First-principles data

Within DFT-PBEsol, BaSr7Pb2Te10 in Amm2 is found to have an E_mix (ref. Sr4PbTe5 and Ba4PbTe5, both I4/mmm) of 6.058 meV atom⁻¹.